Simulation summary

An ordered monolayer of the alcohol C4H10O (R-OH → RO* + ½ H2, R = butyl) on clean nickel (111) surface (4.81 molecules per nm², 1 per cell) was studied in r2SCAN+rVV10 on rev-vdW-DF2 geometries (remark: this kind of calculation missed its lab check; such changes were mostly too negative), where its change in work function on coating equals -1.92 eV.
Within r2SCAN molecular dynamics, the recoil ejection of HfBr2 from the surface of monoclinic HfO2 (-111) slab, initially bare and then modified by exchanging O for 2 Br (0.8 per nm²) (kick along the outward normal to the group HfBr2 as a whole with ligands that it shared with its neighbours, which has 5 Hf-O and 3 Br-Hf bonds to the surface and whose Hf lies 1.98 Å below the highest atom, 1.31 nm² cell at 0 K, one trajectory after a recoil of 18.18 eV, the departing fragment being the kicked atoms with any ligands that hung on them, less any that have broken away) is found to have a rise of the departing fragment (at 172.42 fs) of 3.52 Å, a rise of the departing fragment (at 220.42 fs) of 4.01 Å and a rise of the departing fragment (at 283.32 fs) of 4.52 Å.
The reaction O-WCl4* + H2O → O-WCl3(OH)* + HCl (co-reactant's ligand exchange; following O-H* + WCl5 → O-WCl4* + HCl; the grafted W is bonded to one O of the surface) on hydroxylated α-Al2O3(0001) with 15.3 bridging OH/nm² (1.37 nm² cell) was studied in ωB97M-V//r2SCAN+rVV10 (remark: not checked against measurements), where its adsorption energy before reaction (negative if bound) equals -0.71 eV, its reaction energy (from the separated reactants to the separated products) equals 0.23 eV, its reaction energy (from the separated reactants to the separated products, at the best site found) equals 0.07 eV, its reaction energy (from the separated reactants to the adsorbed products, before desorption) equals -0.24 eV and its desorption energy of the gaseous product equals 0.46 eV.
polar orthorhombic (Pca21) ZrO2 ((101) film at -3% biaxial strain, uniform polarization reversal through the tetragonal structure) was studied in DFT-LDA (remark: not checked against measurements), where its switching barrier equals 34.3 meV per formula unit and its spontaneous polarization (half the charge switched along c) equals 63.3 μC/cm².